Simulation summary

PBEsol gives cubic Rb$_{2}$LiHoF$_{6}$ [Fm$\bar{3}$m, No. 225] a ρ of 4.926 g cm⁻³, a ⟨d$_{NN}$⟩ of 2.282 Å, a unit-cell edge length a of 8.508 Å and an average Li-site bond length (6 nearest neighbors) of 2.092 Å.